Calculated properties

1. Pt2CdZn (space group P4/mmm), r2SCAN-relaxed structure: r2SCAN + Boltzmann transport with a constant mean free path (remark: not checked against measurements) transverse orbital magnetoresistance Δρ/ρ (averaged over three axes, with field times mean free path at 100 T nm) 0.65 %, transverse orbital magnetoresistance Δρ/ρ (averaged over three axes, with field times mean free path at 1000 T nm) 22 %, longitudinal orbital magnetoresistance Δρ/ρ (averaged over three axes, with field times mean free path at 100 T nm) 0.15 %, longitudinal orbital magnetoresistance Δρ/ρ (averaged over three axes, with field times mean free path at 1000 T nm) 2.2 %
2. LaCl3 (10-10), reaction La(CH3COO)* + 2 Cl* → La vacancy + LaCl2(CH3COO)(g) at a top La atom (originally bonded to 8 Cl), A = 1.96 nm² per surface cell: RPBE//r2SCAN+rVV10 (remark: not checked against measurements) desorption energy of the etch product 2.21 eV
3. 2H-AlN, point defect As_N, charge +1, spin 1/2, about C3v symmetry, nucleus: N with 4 Al at 1.88 to 1.91 Å, 3.19 Å from the atom with the most spin, mean of 3 alike: r2SCAN on HSE06 geometries (remark: in a test radical the isotropic part was over 25% off the all-electron value) isotropic ¹⁴N hyperfine coupling a 5.99 MHz, axial ¹⁴N hyperfine coupling b (A∥ = a + 2b) 2.51 MHz
4. gaseous ZnBr2, name: zinc dibromide: ωB97X-D3(BJ) Hirshfeld charge on the Zn atom 0.50 e, Hirshfeld charge on each Br atom -0.25 e
5. tetragonal (P42/nmc) HfO2 with Gd on 12.5% of the cation sites, Ge on 6.25% of the cation sites and compensating vacancies on 3.12% of the O sites, stress-free, one quasi-random Hf26Gd4Ge2O62 cell: LDA (remark: not checked against measurements; the tetragonal cell is distorted, and is tetragonal only on average) shortest edge of the pseudocubic cell 5.037 Å, middle edge of the pseudocubic cell 5.075 Å, longest edge of the pseudocubic cell 5.078 Å
6. H2O adsorbate on the Mo(110) slab with a pre-existing adlayer of 2.3 Cp rings/nm², lateral cell area: 1.75 nm²: optB88-vdW//rev-vdW-DF2 (remark: the same calculation in rev-vdW-DF2 missed its lab check on clean surfaces; the clean surface's cell may differ in width) change in adsorption energy from the clean surface (positive if weaker) 0.06 eV
7. single gold atom on the (111) face of iridium: RPBE (remark: the same calculation in r2SCAN+rVV10 missed its lab check on barriers) hopping diffusion barrier in the easiest direction 0.136 eV
8. isolated system of one neutral lithium atom and one neutral krypton atom, lowest electronic state identified: scalar-relativistic r2SCAN highest occupied orbital energy (0.1 Å apart) -3.37 eV, highest occupied orbital energy (0.125 Å apart) -3.14 eV, highest occupied orbital energy (0.15 Å apart) -3.06 eV, highest occupied orbital energy (0.2 Å apart) -3.09 eV, highest occupied orbital energy (0.25 Å apart) -3.20 eV, highest occupied orbital energy (0.3 Å apart) -3.24 eV
9. the gas-phase reaction Zn(NEt2)2 + H2O → Zn(NEt2)(OH) + HNEt2: transition-state theory on ωB97M(2)//PBE0-D3(BJ) (remark: not checked against measurements; the saddle lies below the separated products; the reactants first form a complex; the barrier from the reactants' complex may be much higher) log10 of the rate per molecule in s⁻¹ under 100 Pa of the co-reactant (200 °C) 4.3, log10 of the rate per molecule in s⁻¹ under 100 Pa of the co-reactant (300 °C) 4.0, log10 of the rate per molecule in s⁻¹ under 100 Pa of the co-reactant (400 °C) 3.9
10. the reaction Al(CH3CH(CH2)CH3)2* + CuI* → Al(CH3CH(CH2)CH3)2I* + Cu* on Al-terminated θ-CuAl2(001): harmonic transition-state theory on optB88-vdW//rev-vdW-DF2 (remark: the same calculation in rev-vdW-DF2 missed its lab check on barriers; the barrier may be too low, as DFT didn't follow the whole path) log10 of the forward rate constant in s⁻¹ (200 °C, per site at unit coverages) 1.4, log10 of the forward rate constant in s⁻¹ (300 °C, per site at unit coverages) 3.1, log10 of the forward rate constant in s⁻¹ (400 °C, per site at unit coverages) 4.3
11. cubic Y2O3, point defect C_O: DD-RSH-CAM distance from the C atom to its nearest neighbour, Y (charge -1) 2.31 Å, displacement of the C atom from the lattice site (charge -1) 0.11 Å, distance from the C atom to its nearest neighbour, Y (charge -2) 2.23 Å, displacement of the C atom from the lattice site (charge -2) 0.11 Å
12. gas-phase dissociative electron attachment e⁻ + ZnMe2(PMe3) → ZnMe(PMe3) + CH3⁻: B2GP-PLYP-D3(BJ)//ωB97X-D3(BJ) (remark: not checked against measurements) thermochemical threshold energy at 0 K 3.12 eV